DFT results

S adsorbed on clean Ru(0001), coverage 15.9 nm⁻², 0.76 nm² surface cell; rev-vdW-DF2//r2SCAN+rVV10 (remark: a rebuilt layer, which a real surface needn't reach; r2SCAN+rVV10 missed its lab check on level shifts); work function Φ 5.11 eV; change in work function from the unmodified surface -0.12 eV
amorphous In-Zn mixed oxide with a molar In-to-Zn ratio of 1:1, Zn atom (bonded to 4 O; 2.87 Å from the defect) at interstitial H (charge +1; as a hydroxyl; nearest metals Zn at 2.3 Å, Zn at 2.5 Å, In at 2.6 Å, Zn at 2.9 Å and In at 2.9 Å); LAK on r2SCAN geometries (remark: such values missed their lab check; a learned potential made the glass); ⁶⁷Zn quadrupole coupling C_Q (eQV_zz/h) -14.9 MHz
a stack of α-In2Se3-type Ga2Se3 (fourfold side down), α-In2Se3-type Ga2Se3 (fourfold side up) and α-In2Se3-type Ga2Se3 (fourfold side down) (bottom to top) in AbBcA BaCcB CaAbC stacking, sites lettered from the bottom, anions in capitals; LDA (remark: not checked against measurements); interlayer spacing between layers 1 and 2 from the bottom (nearest atomic planes) 2.976 Å; interlayer spacing between layers 2 and 3 from the bottom (nearest atomic planes) 3.097 Å
dissociation of SnHI$_3$ into SnI$_3$ and H in the gas phase; B2GP-PLYP-D3(BJ)//ωB97X-D3(BJ) (remark: not checked against measurements); bond dissociation energy D_0 2.53 eV
gas-phase dissociative ionization e⁻ + YEtCl2 → YEtCl + Cl⁺ + 2 e⁻; B2GP-PLYP-D3(BJ)//ωB97X-D3(BJ) (remark: not checked against measurements); thermodynamic energy threshold E$_{thr}$ at 0 K 18.37 eV
gas-phase electron-impact dissociative ionization e + Si(SiH$_3$)F$_3$ → Si(SiH$_3$)F$_2$⁺ + F + 2e; r2SCAN-D4//ωB97X-D3(BJ) (remark: not checked against measurements); thermodynamic energy threshold E$_{thr}$ at 0 K 14.31 eV
the fourth transition state in the aqueous cleavage of the Si-N bond of Si(OH)3-NHSiH3 (a cluster model of silicon nitride) by water (helped by NH3), 3 further explicit waters, etchant at 1 mol/L, associative path; at this point: Si-N breaks; ωB97M-V/SMD//B3LYP-D4; Si(central)–N(leaving) Wiberg index 0.23; IAO charge on the central Si atom 1.87 e; partial charge on the leaving nitrogen from intrinsic atomic orbital analysis -0.96 e
β-Ga2O3 (C2/m), Br on O's site, on the 4i site with 3 Ga neighbours at a mean 1.91 Å; r2SCAN with HSE06 band edges (remark: the carriers may be the host's own; a charge may not be stable; such peaks were too low in GaN; this method missed its lab check on levels); emission peak energy for radiative electron capture in charge state +2 3.02 eV
dissociative ionization of gaseous FeBr(CO)$_3$ by electron impact to give FeBr(CO)$_2$ + CO⁺ + 2 e⁻; ωB97M-V//ωB97X-D3(BJ) (remark: not checked against measurements; a ground state's spin is unsure); thermodynamic energy threshold E$_{thr}$ at 0 K 14.75 eV
Si–N bond-breaking reaction between HF and Si(OH)F$_2$-NHSiH$_3$ (silicon nitride in the cluster approximation) under aqueous conditions, with 3 extra explicit water molecules and 1 M etchant, via an associative route; LC-ωPBE-D3(BJ)/SMD//B3LYP-D4 (remark: this method missed its lab check; the change with temperature is unreliable; ωB97M-V's Si-N barriers are far below those from measured etch rates); base-10 logarithm of the per-bond Eyring rate in s⁻¹ at 80 °C and an etchant concentration of 1 mol L⁻¹ 5.9
reaction Si3H8* + Br* → SiH3SiH2SiH2* + HBr* on Si-terminated C54-TiSi2(111) precovered with 8.8 Br per nm², surface cell area 1.36 nm²; r2SCAN+rVV10//rev-vdW-DF2 (remark: not checked against measurements; the surface itself rearranges; the layer rearranges into a lower form than its reference; it may split as it lands; an adsorbed state may be short-lived; the layer rearranges into a higher form than its reference, and a lower one may exist; the layer has a lower arrangement that the search missed; the search may have missed a lower arrangement of the layer; may include a further rebuilding of the surface; the layer is metastable); reaction energy at infinite separation of the adsorbed species 1.08 eV
Si(110):Cl, reaction SiH4(g) + Cl* → H* + SiH3Cl(g) (exchange with a surface group; the two bonds swap partners) at a surface Si atom, 1.25 nm² surface cell; rev-vdW-DF2//r2SCAN+rVV10 (remark: not checked against measurements; includes the strain of a crowded layer); binding energy before reaction (negative if bound) -0.16 eV; energy change on going from the separated reactants to the separated products -0.46 eV; reaction energy from separated reactants to adsorbed products, before desorption -0.70 eV; energy required to desorb the gaseous product 0.24 eV
interstitial H near the interface of amorphous Al2O3 on amorphous InGa3Zn2O8, 0.6 Å into the amorphous InGa3Zn2O8 from interface 1, bonded to 1 O at charge +1, bonded to 1 Zn at charge -1, Fermi level at the VBM of amorphous InGa3Zn2O8, against H2 molecules; HSE06 (remark: one site in one model; not checked against measurements); formation energy of the +1 charge state -3.14 eV; formation energy of the 0 charge state 2.32 eV; formation energy of the -1 charge state 3.94 eV
abstraction reaction IrH(CO)$_4$ + H → Ir(CO)$_4$ + H$_2$ in the gas phase; ωB97X-D3(BJ); doublet TS entropy relative to isolated reactants (T = 298 K, p = 1 bar) -83.5 J/(mol K); ZPE contribution to ΔH‡ relative to the separated reactants on the doublet surface -0.9 kJ mol⁻¹
gaseous MoOCl4, name: tetrachlorooxomolybdenum; ωB97M-V without VV10//ωB97X-D3(BJ) (remark: not checked against measurements); mean static electronic polarisability 16.2 Å³
hydroxylated α-Al2O3(0001), with 15.3 bridging OH per nm², Si atom (in C4H13N2Si; bonded to H and 2 N, and to O of the surface) of the adsorbed product of the step O-H* + SiH(NMe2)3 → O-SiH(NMe2)2* + HNMe2, coverage 0.73 per nm²; HSE06 ΔSCF on r2SCAN+rVV10 geometries (remark: not checked against measurements; the product may have lower forms); core-level Si 2p3/2 binding-energy shift (relative to Si bonded to H and 3 N in gaseous SiH(NMe2)3) -0.42 eV